First-principles data

Crystal  Space group  Method  Remark  ΔE_mix vs. R3 Ti3S2SeTe3 and R3 Sn3S2SeTe3 [meV per atom]
Ti2SnS2SeTe3  P1  PET-OMat-S (machine-learned potential)  doubtful: it includes the strain energy of another functional's geometry  20.00